Computed values

1. hydroxylated α-Al2O3 (0001) facet with bridge-bonded OH at a surface concentration of 15.3/nm², C atom (in a molecule with no bond to the surface; bonded to 3 H and C; one of 2 alike) of intact adsorbed SiMe3(NEt2), coverage 0.73 per nm²: r²SCAN ΔSCF on r²SCAN+rVV10 geometries (remark: not checked against measurements) core-level C 1s binding-energy shift (relative to C bonded to 3 H and C in gaseous SiMe3(NEt2)) -0.61 eV, initial-state part of the C 1s shift (relative to C bonded to 3 H and C in gaseous SiMe3(NEt2)) 0.07 eV, final-state (screening) part of the C 1s shift (relative to C bonded to 3 H and C in gaseous SiMe3(NEt2)) -0.68 eV